Simulation summary

Mo2Ti3 [R-3m], +2% isotropic strain within the (0001) plane by r2SCAN -> density of electronic states g(E) within roughly 0.2 eV on either side of the Fermi level 1.193 states/eV per atom, E_strained − E_unstrained 11.59 meV atom⁻¹, average in-plane stress (σxx + σyy)/2 (tensile > 0) 5.524 GPa
FeAgS2 [I-4] by HISS -> lowest zone-centre optic mode frequency (negative when imaginary) 44.81 cm-1